DFT results

Calculations on a neutral As-site vacancy (site 1 of 3) in Al1 As6 Ga5 in No. 157 (supercell size: 36 atoms, reference: pure elements) with PBEsol yield a defect formation energy of 3.19 eV.

Calculations on Zn substituting for Co (site 2 of 3) in Co5 Cu1 Ti6 in No. 71 (1/10 substitution) with PBEsol (remark: doubtful: it relaxed to a cell whose proportions differ from the given one's by over 8%) yield an electronic density of states near the Fermi level (within about 0.4 eV) of 1.116 states/eV per atom, a spin polarization near the Fermi level of 11.34 %, a net μ_spin per cell of 5.118 Bohr magnetons and a maximum local spin moment of 0.794 Bohr magnetons.

Calculations on Ag1 Co2 Cu1 in No. 139 with PBEsol yield an elastic modulus C12 of 190.3 GPa, an elastic modulus C13 of 137.8 GPa, an elastic modulus C33 of 226.5 GPa, an elastic modulus C44 of 83.82 GPa, a maximum local spin moment of 1.743 Bohr magnetons and a Poisson's ratio (Hill) of 0.367.

Calculations on bcc Fe in Im-3m with HSE06 yield an electronic density of states near the Fermi level (within about 0.4 eV) of 0.596 states/eV per atom, a spin polarization near the Fermi level of -64.74 % and a maximum local spin moment of 3.059 Bohr magnetons. In the lab, Fe (Im-3m) shows an ordered moment of 2.2 μB (for Fe, polarized neutron diffraction).

Calculations on Co substituting for Ni in Nb1 Ni2 Si2 in No. 139 (1/10 substitution) with r2SCAN yield a lattice parameter along the a axis of 3.585 Å, a lattice constant c of 9.929 Å, a ⟨d⟩ from the doped site to its 4 NNs of 2.234 Å and a change in cell volume per atom of 0.019 %.

Calculations on Cr substituting for Ge in Ge1 Se2 in No. 122 (1/10 substitution) with sX-LDA yield a calculated max. energy gap near EF of 0.649 eV, a calculated HOMO-LUMO energy gap ΔEHL of 0.649 eV, a net μ_spin per cell of 2 Bohr magnetons and a maximum local spin moment of 3.539 Bohr magnetons. As measured, undoped Ge1 Se2 (amorphous) has an optical gap of 2.2 eV (optical absorption).

With AM05, we obtain for Al substituting for Sn (site 2 of 2) in SnSi2Ge3 in Pmm2 (1 in 8) (remark: doubtful: it includes the strain energy of another functional's geometry) an energy of substitution of 0.13 eV.

Calculations on a neutral Sb-on-Te antisite (3-fold site) in a sheet of Bi2Sb2Se3Te3 (20-atom cell) with HSE06 (remark: doubtful) yield a VBM depth below vacuum of 5.37 eV.

Calculations on neutral P on the Ni site in Ni2 P2 U1 in No. 139 (25-atom simulation cell) with PBEsol+SOC yield an electronic density of states near the Fermi level (within about 0.4 eV) of 1.261 states/eV per atom, a net μ_spin per cell of 5.08 Bohr magnetons, a maximum local spin moment of 1.020 Bohr magnetons and a maximum absolute site-resolved orbital moment m_orb of 1.152 Bohr magnetons.

Calculations on Al substituting for Ga in Ta10Ga6N in P-31m (1 in 12) with r2SCAN+SOC (remark: doubtful: the average over energy may be far from the value at the Fermi level itself, and can even change the other way) yield an electronic density of states near the Fermi level (within about 0.4 eV) of 0.367 states/eV per atom.

With r2SCAN, we obtain for a neutral Ga-site vacancy (site 1 of 3) in Ga4 Ni3 Ru1 Y2 in No. 115 (supercell size: 30 atoms, reference: pure elements) a defect formation energy of 1.66 eV.

Calculations on Hg1 S8 Sn2 Tl4 Zn1 in No. 3 with HSE06 yield an average distance from Hg to its 2 nearest neighbors of 2.443 Å and an average distance from Zn to its 2 nearest neighbors of 2.363 Å.

Calculations on Cu1 Ni1 Se8 Zn4 in No. 216 with PBEsol yield a cell volume per atom of 19.9 Å^3/atom.

Calculations on the (11-20) La1 Si2 Sr1 Zn2 surface in No. 164 (t_film = 6.3 Å) with HISS (remark: doubtful: it includes the strain energy of another functional's geometry) yield a surface energy σ of 1.23 J m⁻².

With PBEsol, we obtain for Ca2 P1 Sb2 Sc2 in No. 139 an electronic density of states near the Fermi level (within about 0.4 eV) of 0.667 states/eV per atom.

Calculations on Te substituting for As (site 1 of 5) in Al1 As5 In7 Sb3 in No. 6 (1/10 substitution) with r2SCAN yield a lattice parameter along the a axis of 7.677 Å, a unit-cell parameter b of 4.460 Å, a ⟨d⟩ from the doped site to its 4 NNs of 2.906 Å and a change in cell volume per atom of 2.428 %.